Calculated properties

Task: estimate the vdW-DF3-opt1 result for Ta$_{2}$MoN$_{3}$ (space group R32).
Answer: density of electronic states g(E) within roughly 0.2 eV on either side of the Fermi level 0.392 states/eV per atom

Q: What does PBEsol+D3(BJ)+U give for CuAgHgSnS$_{4}$ (space group I$\bar{4}$)?
A: The mean atomic volume is 21.6 Å3/atom.

Task: estimate the r²SCAN+D3(BJ) result for BiAsS$_{3}$ (space group Pmn2$_{1}$) (remark: doubtful: the cell and its end members may not have kept one structure).
Answer: alloy formation enthalpy from the Pnma parent compounds As$_{2}$S$_{3}$ and Bi$_{2}$S$_{3}$ 47.30 meV/atom

Task: estimate the DFT (r2SCAN) result for Cd2Zr3O8 (space group C2/m) (-2.4% uniaxial strain along [001]).
Answer: strain energy 4.096 meV/atom and applied uniaxial stress (σ > 0 for tension) -3.438 GPa

Task: estimate the M06-SX result for CdNbPt$_{2}$ (space group P4/mmm).
Answer: calculated band gap 0.00 eV

Q: What does DFT-PBEsol give for TiAlN$_{2}$ (space group I4$_{1}$/amd) (remark: without LO-TO splitting)?
A: The highest phonon wavenumber at q = 0 (without LO–TO splitting) is 654 cm-1.

Task: estimate the DFT-PBEsol result for Ta$_{2}$CrMn$_{2}$Co (space group C2/m).
Answer: density of electronic states g(E) within roughly 0.4 eV on either side of the Fermi level 1.259 states/eV per atom, G$_{Hill}$ 109.3 GPa, VRH-averaged elastic modulus E 289.3 GPa, maximum phonon frequency at Γ (simulation cell) 343.6 cm-1, alloy formation enthalpy from the R$\bar{3}$m parent compounds Ta$_{2}$CrMn$_{3}$ and Ta$_{2}$CrCo$_{3}$ -10.94 meV/atom and Hill-averaged Poisson ratio 0.323

Q: What does PET-OMat-S (machine-learned potential) give for ZrVMo (space group Imma)?
A: The mean atomic volume is 17.5 Å3/atom.